Calculated properties

MS-B86bl run on CuScB [Cmcm, #63], point defect V_Sc⁰, supercell of 30 atoms finished: density of states within about 0.4 eV of the Fermi level = 0.397 states/eV per atom
DFT (r2SCAN) run on Mo₂WCr₃C₆ [P3m1, #156], point defect V_C⁰ (site 2 of 6), 48-atom cell, chemical potentials of the pure elements finished: formation energy = 2.19 eV